Simulation summary

| Formula | Symmetry | Case | Method | Remark | Enthalpy of formation [eV per atom] |
|---|---|---|---|---|---|
| MnFeCoNi$_2$ | Pc | (2+2) SL | MACE-MPA-0 (machine-learned potential) | - | 0.00 |
| Co4Mn2TiSb | P4/mmm | 1 + 1 superlattice | PET-OMat-S (machine-learned potential) | - | -0.20 |
| Ta2Nb2C2TeS | Pmm2 | 1 + 1 superlattice | rVV10 | doubtful: it includes the strain energy of another functional's geometry | -0.26 |
| Sb$_3$AlAs$_2$P$_2$ | Pm | (2+2) SL | TPSS | doubtful: it includes the strain energy of another functional's geometry | 0.00 |
| VSSe | - | 2D sheet | rSCAN | doubtful: it includes the strain energy of another functional's geometry | -0.88 |
| ordered In$_{0.5}$Ga$_{0.5}$Sb | P3m1 | (1+1) SL | PBEsol+D3(BJ) | doubtful: it includes the strain energy of another functional's geometry | 0.00 |
| ordered K$_{0.5}$Na$_{0.5}$LiTe | Pccm | (2+2) SL | PBEsol | - | -1.02 |
| TiTaSiGe | Pmm2 | - | PBE | - | -0.32 |
| FeNiSeTe | P-6m2 | 4 + 4 superlattice | PET-OMat-S (machine-learned potential) | - | -0.07 |
| Cs2CdPbBr6 | P4/mmm | 1 + 1 superlattice | PET-OMAD-S (machine-learned potential) | - | -1.37 |
| HfSeTe | - | 2D sheet | PBE+D3(BJ) | - | -0.95 |
| Ta$_2$MoCo | Fm-3m | - | LDA | doubtful: it includes the strain energy of another functional's geometry | -0.11 |